Calculations on the reaction B-N + H2S → B-SH + H-N of one molecule with one B-N bond in sp²-bonded amorphous phase of BN (post-reaction configuration for one typical 1.51 Å bond, original first shell of the attacked B: 3 N, of the leaving N: 3 B at 102° and 125° to the bond) with r²SCAN+rVV10 (remark: the glass is a bond-switching model; other bonds change too) yield a B–N distance (attacked atom to leaving atom) of 3.15 angstrom, a distance from the molecule-derived S to the attacked B site of 1.87 angstrom, a distance between the attacking molecule's sulfur and the transferring hydrogen of 4.32 angstrom and a distance between the leaving N and the transferred H of 1.03 angstrom.